Calculations on Sr3Mg7Ag2 (R-3m) with DFT-r2SCAN yield a L* value of 87, an a* value of 4, a colour coordinate b* of 5 and a C*ab of 7.